Pb2OF2 (P4_2/nmc); r²SCAN+rVV10; volumetric mass density 8.35 g/cc; E_coh 4.23 eV/atom; vs measured: density = 8.16 g/cm³ (single crystal, measured density)
LaHCl2 (P63/mmc); HSE06; calculated bandgap 5.79 eV
Pa2Os2Ir4B (I4/mmm); r2SCAN; formation energy from the elements -0.72 eV/atom
Ba3Tm2S6 (R-3c); HSE06 (remark: 4f levels left out); calculated bandgap 3.24 eV
Hg2InGa3Te8 (P-4); r²SCAN+rVV10; formation energy from the elements -0.36 eV/atom
Li5NdCu2 (Cmmm); r2SCAN; formation energy from the elements -0.04 eV/atom
ThI3Cl (P21/c); r²SCAN+rVV10; V/N 38.2 Å³/atom
indium antimonide (Pmma); r2SCAN; volumetric mass density 7.02 g/cc; ΔE vs. competing phases 264 meV atom⁻¹; E_coh 2.46 eV/atom; DOS at E_F 0.42 per eV per atom; vs measured: InSb (zinc blende, F-43m): density = 5.789 g/cm³; InSb (zincblende, F-43m): cohesive energy = 2.8 eV per atom